Computed values

Formula; Symmetry; Case; Theory; Remark; Result
hexagonal delafossite ScCuO2; -; O-site Si, doped with 25% silicon; SCAN; -; calculated gap between filled and empty levels 0.000 eV
trigonal SrRh2O6; P-31m; Rh-site Pt, 1 out of 6; HSE06 hybrid DFT; -; "density of states within about 0.4 eV of the Fermi level 0.133 states/eV per atom; spin polarisation near the Fermi level -99.99 %; net spin moment of the cell 11 μB; largest spin moment on one atom 0.968 μB"
rhombohedral AlSnS2; R-3m; neutral Al vacancy, 28-atom supercell; DFT-LDA; -; density of states within about 0.4 eV of the Fermi level 0.105 states/eV per atom
(001) orthorhombic Sc3As2S surface; Immm; 11.3-Å-thick slab; AM05; -; work function 3.80 eV
orthorhombic Ti6Co2NiPd3; Cmmm; -; SevenNet-l3i5 (machine-learned potential); -; energy of formation -0.50 eV per atom
rhombohedral SrSc2SnO6; R3; -; DFT (PBEsol); -; volume 12.7 Å³ per atom
monoclinic Ta2PdSe6; C2/m; neutral Pd vacancy, 45 atoms per supercell, pure elements as reference; rVV10; -; defect formation energy 1.86 eV
Cr2Hf2C3; P-1; Mn substituting for Cr, 1 in 10; r2SCAN meta-GGA; doubtful: it includes the strain energy of another functional's geometry; substitution energy -0.17 eV